{"compound": "RhGeSbO6", "space_group": "P-31c", "method": "r2SCAN", "rigidity modulus [GPa]": 119, "Young's modulus [GPa]": 302, "Poisson coefficient": 0.27, "D_calc [g cm⁻³]": 6.95, "modulus of hydrostatic compression [GPa]": 208, "universal anisotropy index (5G_V/GR + KV/KR − 6)": 0.43}
{"compound": "Sc5RuRh4", "space_group": "P4/mmm", "method": "r2SCAN", "rigidity modulus [GPa]": 66.9, "Young's modulus [GPa]": 175, "Poisson coefficient": 0.31, "D_calc [g cm⁻³]": 7.44, "modulus of hydrostatic compression [GPa]": 151, "universal anisotropy index (5G_V/GR + KV/KR − 6)": 0.19}
{"compound": "Ag2SnSeS2", "space_group": "Cmc21", "method": "r2SCAN+rVV10", "rigidity modulus [GPa]": 10.5, "Young's modulus [GPa]": 29.6, "Poisson coefficient": 0.41, "D_calc [g cm⁻³]": 5.26, "modulus of hydrostatic compression [GPa]": 53.2, "universal anisotropy index (5G_V/GR + KV/KR − 6)": 0.20}
{"compound": "P2 Pt1 Si3", "space_group": "P1, triclinic", "method": "r2SCAN", "rigidity modulus [GPa]": 91.3, "Young's modulus [GPa]": 223, "Poisson coefficient": 0.22, "D_calc [g cm⁻³]": 5.51, "modulus of hydrostatic compression [GPa]": 133, "universal anisotropy index (5G_V/GR + KV/KR − 6)": 0.77}
{"compound": "La6 S1 Sb3 Se2", "space_group": "C2/m, monoclinic", "method": "r2SCAN+rVV10", "rigidity modulus [GPa]": 36.9, "Young's modulus [GPa]": 93.5, "Poisson coefficient": 0.27, "D_calc [g cm⁻³]": 6.22, "modulus of hydrostatic compression [GPa]": 66.6, "universal anisotropy index (5G_V/GR + KV/KR − 6)": 1.8}
{"compound": "Rh1 Zr4", "space_group": "I4/m, tetragonal", "method": "r2SCAN", "rigidity modulus [GPa]": 42.7, "Young's modulus [GPa]": 114, "Poisson coefficient": 0.33, "D_calc [g cm⁻³]": 7.48, "modulus of hydrostatic compression [GPa]": 113, "universal anisotropy index (5G_V/GR + KV/KR − 6)": 0.30}
{"compound": "Ba1 Ca2 Mo1 N4", "space_group": "Pbca, orthorhombic", "method": "r2SCAN", "rigidity modulus [GPa]": 39.5, "Young's modulus [GPa]": 100, "Poisson coefficient": 0.27, "D_calc [g cm⁻³]": 4.43, "modulus of hydrostatic compression [GPa]": 73.4, "universal anisotropy index (5G_V/GR + KV/KR − 6)": 0.37}
{"compound": "Zr2CuAs4", "space_group": "P-4m2", "method": "r2SCAN", "rigidity modulus [GPa]": 59.3, "Young's modulus [GPa]": 152, "Poisson coefficient": 0.28, "D_calc [g cm⁻³]": 6.98, "modulus of hydrostatic compression [GPa]": 112, "universal anisotropy index (5G_V/GR + KV/KR − 6)": 0.38}
{"compound": "Ir1 La2 Sn3", "space_group": "Cm, monoclinic", "method": "r2SCAN", "rigidity modulus [GPa]": 27.1, "Young's modulus [GPa]": 72.2, "Poisson coefficient": 0.33, "D_calc [g cm⁻³]": 8.62, "modulus of hydrostatic compression [GPa]": 69.2, "universal anisotropy index (5G_V/GR + KV/KR − 6)": 0.95}
{"compound": "La3CoIn3Ge2", "space_group": "P-62m", "method": "r2SCAN", "rigidity modulus [GPa]": 44.7, "Young's modulus [GPa]": 110, "Poisson coefficient": 0.23, "D_calc [g cm⁻³]": 7.30, "modulus of hydrostatic compression [GPa]": 68.8, "universal anisotropy index (5G_V/GR + KV/KR − 6)": 0.35}
{"compound": "Au2 Cu3 La1", "space_group": "P6/mmm, hexagonal", "method": "r2SCAN", "rigidity modulus [GPa]": 34.9, "Young's modulus [GPa]": 95.2, "Poisson coefficient": 0.36, "D_calc [g cm⁻³]": 11.2, "modulus of hydrostatic compression [GPa]": 116, "universal anisotropy index (5G_V/GR + KV/KR − 6)": 0.10}
{"compound": "Bi1 La3 O1 P1", "space_group": "P21/m, monoclinic", "method": "r2SCAN+rVV10", "rigidity modulus [GPa]": 32.8, "Young's modulus [GPa]": 82.1, "Poisson coefficient": 0.25, "D_calc [g cm⁻³]": 6.28, "modulus of hydrostatic compression [GPa]": 54.6, "universal anisotropy index (5G_V/GR + KV/KR − 6)": 0.70}
{"compound": "Ni2Ga2Si", "space_group": "P-3m1", "method": "r2SCAN", "rigidity modulus [GPa]": 82.1, "Young's modulus [GPa]": 210, "Poisson coefficient": 0.28, "D_calc [g cm⁻³]": 7.27, "modulus of hydrostatic compression [GPa]": 159, "universal anisotropy index (5G_V/GR + KV/KR − 6)": 0.20}
{"compound": "Ba2 La4 O2 Sb3", "space_group": "I4/mmm, tetragonal", "method": "r2SCAN+rVV10", "rigidity modulus [GPa]": 29.5, "Young's modulus [GPa]": 75.2, "Poisson coefficient": 0.28, "D_calc [g cm⁻³]": 6.12, "modulus of hydrostatic compression [GPa]": 55.2, "universal anisotropy index (5G_V/GR + KV/KR − 6)": 0.28}
{"compound": "F8 Sn3", "space_group": "P21/c, monoclinic", "method": "r2SCAN+rVV10", "rigidity modulus [GPa]": 18.1, "Young's modulus [GPa]": 45.6, "Poisson coefficient": 0.26, "D_calc [g cm⁻³]": 5.12, "modulus of hydrostatic compression [GPa]": 29.0, "universal anisotropy index (5G_V/GR + KV/KR − 6)": 1.0}
{"compound": "Al4 Fe4 Ga4 Sc1", "space_group": "I4/mmm, tetragonal", "method": "r2SCAN", "rigidity modulus [GPa]": 79.4, "Young's modulus [GPa]": 191, "Poisson coefficient": 0.20, "D_calc [g cm⁻³]": 5.87, "modulus of hydrostatic compression [GPa]": 106, "universal anisotropy index (5G_V/GR + KV/KR − 6)": 0.16}